Computed values

(11-20) hexagonal AlB2 surface (space group P6/mmm, hexagonal), 4.5 Å thin film / vdW-DF3-opt2 (remark: doubtful) / work function: 5.08 eV
(001) monoclinic V2Mo5 surface (space group C2/m, monoclinic), 13.6 Å thin film / r2SCAN+rVV10+SOC / work function: 3.81 eV
(001) tetragonal ZrCo4Ge6 surface (space group I-42m, tetragonal), 8.5 Å thin film / N12 / work function: 4.56 eV
(11-20) trigonal Nb4W2Mo3 surface (space group P-3m1, trigonal), 9.0 Å thin film / HISS / work function: 4.74 eV
In3PSb2 (space group P-3m1), (11-20) surface, 4.0 Å film / DFT-r2SCAN / work function: 4.30 eV
rhombohedral MnPdTe2 (space group R3m, rhombohedral), two-dimensional (2D) nanosheet, 3-layer-thick film / DFT-r2SCAN (remark: doubtful) / work function: 4.98 eV
Ti3CrN4 (space group R-3m), (11-20) surface, 5.9 Å film / DFT-r2SCAN (remark: doubtful) / work function: 3.61 eV
(001) monoclinic Sc2Zr2N3 surface (space group C2/m, monoclinic), 10.9 Å thin film / DFT-r2SCAN / work function: 3.48 eV
(10-10) hexagonal AgF surface (space group P63/mmc, hexagonal), 5.3 Å thin film / DFT-PBEsol / work function: 5.72 eV
Pt3Ni (space group R-3m), (11-20) surface, 4.1 Å film / DFT-PBEsol / work function: 5.15 eV
(010) monoclinic LaYFe2CGe2 surface (space group Cm, monoclinic), 4.0 Å thin film / DFT-r2SCAN / work function: 3.69 eV
Nb2FePd (space group P4/mmm), (110) surface, 7.9 Å film / DFT-PBEsol / work function: 4.25 eV
Y2SiS (space group I41/amd), (101) surface, 10.1 Å film / optB88-vdW / work function: 4.15 eV
(001) tetragonal NpS2 surface (space group P4/nmm, tetragonal), 7.5 Å thin film / PBEsol+SOC / work function: 4.42 eV
Zr2Sn, slab cut parallel to the (100) plane, thickness ≈ 8 Å, Ge substituted for the outermost Sn / DFT-r2SCAN / work function: 3.34 eV
(010) orthorhombic Ca2PdCuAl4 surface (space group Amm2, orthorhombic), 8.3 Å thin film / r2SCAN+SOC / work function: 3.84 eV